DFT results

## Pt5InP [P4/mmm, No. 123], with the lattice vectors of Pt5AlP
DFT (LDA) results
electronic density of states near the Fermi level (within about 0.2 eV): 0.162 states/eV per atom

## Ti5Pt3 [P-4m2]
r²SCAN-L results
electronic density of states near the Fermi level (within about 0.2 eV): 0.764 states/eV per atom

## VWS2Te2 [P-6m2, No. 187]
DFT (PBEsol) results
electronic density of states near the Fermi level (within about 0.2 eV): 0.690 states/eV per atom
spin polarisation of the electronic states near the Fermi level: -34.26 %
maximum local spin moment: 0.778 μ_B

## ordered Hf0.5Zr1.5P [I4mm, No. 107]
hybrid DFT (HSE06) results
electronic density of states near the Fermi level (within about 0.2 eV): 0.456 states/eV per atom

## ZrRh2Cu [Fm-3m, No. 225]
DFT (r2SCAN) results
electronic density of states near the Fermi level (within about 0.2 eV): 0.824 states/eV per atom
mean Fermi velocity ⟨vF⟩: 2.992 10⁵ m/s
direction-averaged Drude plasma frequency: 4.412 eV
direction-averaged resistivity scaling figure of merit (ρ0λ): 10.58 10⁻¹⁶ Ω m²

## Ni7Al [I4/mmm, No. 139], biaxial ε∥ = +0.75%, (100) plane
hybrid DFT (HSE06) results
electronic density of states near the Fermi level (within about 0.2 eV): 0.283 states/eV per atom
spin polarisation of the electronic states near the Fermi level: -10.64 %
maximum local spin moment: 0.993 μ_B

## MgNbI4 [R-3m, No. 166], with the lattice vectors of MgVI4
SCAN+rVV10 results
remark: doubtful: a missing or small moment may come from starting with too little spin, or none
electronic density of states near the Fermi level (within about 0.2 eV): 0.564 states/eV per atom

## BaCaIrAgN [Imma, No. 74]
r²SCAN+SOC results
electronic density of states near the Fermi level (within about 0.2 eV): 0.432 states/eV per atom

## La3Sn [Pm-3m]
mTASK results
electronic density of states near the Fermi level (within about 0.2 eV): 1.060 states/eV per atom

## Hf3SSeTe4 [P3m1, No. 156]
HISS results
electronic density of states near the Fermi level (within about 0.2 eV): 0.067 states/eV per atom

## Ta3S2 [I4/mmm, No. 139], with the lattice vectors of V3S2
rVV10 results
electronic density of states near the Fermi level (within about 0.2 eV): 0.553 states/eV per atom

## NbIrAl2 [P4/mmm, No. 123]
r²SCAN-L results
electronic density of states near the Fermi level (within about 0.2 eV): 0.283 states/eV per atom
mean Fermi velocity ⟨vF⟩: 6.328 10⁵ m/s

## Re2S2SeTe [P3m1, No. 156]
LAK results
electronic density of states near the Fermi level (within about 0.2 eV): 0.695 states/eV per atom

## Ni3In2Ge [P6/mmm, No. 191], with the lattice vectors of Ni3In2Sn
hybrid DFT (HSE06) results
electronic density of states near the Fermi level (within about 0.2 eV): 0.257 states/eV per atom
spin polarisation of the electronic states near the Fermi level: 9.19 %
maximum local spin moment: 0.307 μ_B

## PdNiAgIn2 [P3m1, No. 156]
LAK results
electronic density of states near the Fermi level (within about 0.2 eV): 0.534 states/eV per atom

## Au3Pd [Pmm2, No. 25]
DFT (PBEsol) results
electronic density of states near the Fermi level (within about 0.2 eV): 0.338 states/eV per atom
mean Fermi velocity ⟨vF⟩: 8.808 10⁵ m/s
direction-averaged Drude plasma frequency: 6.710 eV
direction-averaged resistivity scaling figure of merit (ρ0λ): 10.01 10⁻¹⁶ Ω m²